Formula	Space group	System	Theory	Calculated E_g (direct) [eV]
monoclinic Al2Ga4AsSb5	C2	+1% equibiaxial strain in (001)	DFT-r2SCAN	0.664